Calculated properties

According to PBEsol, KSmPdO3 (C2/m) has a shortest nearest-neighbor distance of 1.959 Å.
According to LDA, Mg$_4$Ag$_3$In (P4/mmm) has an electronic density of states near the Fermi level (within about 0.4 eV) of 0.262 states/eV per atom.
At the r2SCAN+rVV10 level, Ca$_4$NiO$_6$ (R$\bar{3}$c) shows a calculated widest band gap in the vicinity of the Fermi level of 1.788 eV and a calculated occupied-unoccupied gap of 1.788 eV.
At the M08-SO level, neutral Se$_\text{i}$ in Cd$_8$Se$_7$Te (Pm) (32-atom supercell) shows a calculated widest band gap in the vicinity of the Fermi level of 2.628 eV and a calculated occupied-unoccupied gap of 2.628 eV.
According to r2SCAN+SOC, neutral V$_\text{Ti}$ in Ti$_2$PdN (P6$_3$/mmc) (32-atom supercell) has an electronic density of states near the Fermi level (within about 0.4 eV) of 0.707 states/eV per atom.
At the LDA level, the (100) face of Li$_2$SnO$_3$ (Cmc2$_1$) (thickness t = 10.1 Å) shows a VBM depth below vacuum of 6.5 eV.
At the r2SCAN level, neutral Sn$_\text{Sr}$ (7-fold site) in Sr$_2$SnS$_3$Se (Ama2) (28-atom cell, chemical potentials of the pure elements) shows a ΔE$_f$ of 4.2 eV.
At the PBEsol level, FePdNi (I4mm) shows an electronic density of states near the Fermi level (within about 0.2 eV) of 0.761 states/eV per atom, a Fermi velocity averaged over the Fermi surface of 4.020 10⁵ m/s, a spin polarization P close to the Fermi level of -53.66 %, a Hill-averaged shear modulus G$_H$ of 86.49 GPa, a Young's modulus (Voigt–Reuss–Hill average) of 227.6 GPa and an elastic constant C$_{11}$ of 344.9 GPa.
According to PET-MAD-S 1.6 (machine-learned potential), PbCl$_3$ (Fm$\bar{3}$m) has a formation enthalpy of -1.0 eV/atom.
At the PBEsol level, Ru$_4$BeSn$_7$ (Cm) (mid pair) shows an electronic density of states near the Fermi level (within about 0.4 eV) of 0.616 states/eV per atom.
According to r2SCAN, Mg$_\text{Zn}$ (site 2 of 2) in Pd$_{12}$Zn$_3$Bi (P4/mmm) (substituted fraction x = 1/6) has an a-axis lattice constant of 3.987 Å, a unit-cell edge length c of 15.38 Å, a mean dopant–neighbour distance over the 12 closest atoms of 2.784 Å and a volume change per atom of 0.516 %.
At the PBEsol level, neutral V$_\text{Si}$ (site 5 of 5) in SnSi$_{11}$ (P31m) (36-atom supercell) (remark: doubtful) shows a total spin moment m$_s$ of the cell of 0.250 μ_B and a highest spin moment of any atom of 0.051 μ_B.
At the HSE06 level, Zn$_2$SiO$_4$ phase II shows a calculated widest band gap in the vicinity of the Fermi level of 4.697 eV and a calculated occupied-unoccupied gap of 4.697 eV. Measurements on Zn2SiO4 (willemite, R-3) find a band gap of 5.4 eV.
At the HSE06 level, the (100) face of Cu$_2$ZnAl$_2$ (Pmmn) (thickness t = 8.1 Å) (remark: doubtful: it includes the strain energy of another functional's geometry) shows a surface energy γ of 1.3 J/m².
At the HSE06 level, the (110) surface of Zr4TiN5 (I4/m) (15.1 Å film) (remark: doubtful: it includes the strain energy of another functional's geometry) shows a surface energy γ of 2.3 J/m².
According to LDA, Sc$_\text{Ca}$ in CaWO$_4$ (I4$_1$/a) (substituted fraction x = 1/8) (remark: doubtful) has a total spin moment m$_s$ of the cell of 0.334 μ_B and a highest spin moment of any atom of 0.083 μ_B.
According to PBEsol+D3(BJ), the (100) face of GaAl$_2$AsSb$_2$ (I$\bar{4}$m2) (thickness t = 4.2 Å) has an E$_{vac}$ − E$_{CBM}$ of 3.8 eV.
According to r2SCAN, SrPdP (P63/mmc) (remark: doubtful) has an electronic density of states near the Fermi level (within about 0.4 eV) of 0.475 states/eV per atom.
At the HSE06 level, neutral V$_\text{Ca}$ (5-fold site) in Ca$_4$AuAg$_2$ (R$\bar{3}$m) (28-atom supercell) shows an electronic density of states near the Fermi level (within about 0.4 eV) of 0.550 states/eV per atom.
According to r2SCAN+SOC, neutral Sr$_\text{Au}$ in Sr$_2$Pt$_3$AuAs$_4$ (P$\bar{4}$m2) (40-atom supercell) has an electronic density of states near the Fermi level (within about 0.4 eV) of 0.344 states/eV per atom.
At the r2SCAN level, Se$_\text{S}$ (site 1 of 3) in a sheet of FeNb$_2$S$_6$ (substituted fraction x = 1/18) shows an electronic density of states near the Fermi level (within about 0.4 eV) of 0.201 states/eV per atom, a spin polarization P close to the Fermi level of -17.76 %, a total spin moment m$_s$ of the cell of 7.424 μ_B and a highest spin moment of any atom of 2.549 μ_B.
At the HSE06+D3 level, a sheet of In5GaSe3S3 (Cm) (2 layers) shows a cleaving energy of 0.2 J/m².
At the r2SCAN level, ScSbO$_4$ (C2/c) shows a calculated widest band gap in the vicinity of the Fermi level of 3.278 eV and a calculated occupied-unoccupied gap of 3.278 eV.
At the PET-MAD-S 1.6 (machine-learned potential) level, Pd4SeS3 (P-1) shows a speed of sound (shear waves, polycrystal) of 2.139 km s⁻¹ and a θ$_D$^el of 274.6 K.